Computed values

## C2F4S2 (space group P21/c)
GW (G0W0@PBEsol) results
theoretical bandgap energy: 5.93 eV

## BaSrBiTaO6 (space group Cm)
HSE06 results
theoretical bandgap energy: 3.59 eV

## RbCd5 (space group P6/mmm)
HSE06 results
theoretical bandgap energy: 0.00 eV

## RbLiCdS2 (space group I-4m2)
HSE06 results
theoretical bandgap energy: 3.02 eV